Calculated properties

We ran DFT-r2SCAN on VCo3In2 (No. 123) and found that its reflectance dip wavelength is 610 nm and its minimum reflectance of the dip is 52 %. When Sc2HfAl6 (No. 191) is calculated with DFT-r2SCAN, the ratio of absorption cross-section to particle volume for a small sphere suspended in water at wavelengths of 400 to 700 nm is 11 μm²/μm³ and the ratio of absorption cross-section to particle volume for a small sphere suspended in water at wavelengths of 700 to 1350 nm is 5.6 μm²/μm³. We ran r2SCAN+U on Ba3Mn2V4O14F2 (No. 12) and found that its rate of change of the band gap with pressure is -65.1 meV/GPa, its computed band gap volume deformation potential is 3.58 eV, its computed change in the smallest direct energy gap per unit volumetric strain is 3.58 eV, its d ln M/d ln V is 0.04 and its K is 55.0 GPa. We ran DFT-r2SCAN on BaAgZnGe2 (No. 119) and found that its average Bader charge of Ba is 1.25 e, its average Bader charge of Ag is -0.28 e, its average Bader charge of Zn is 0.17 e and its average Bader charge of Ge is -0.57 e.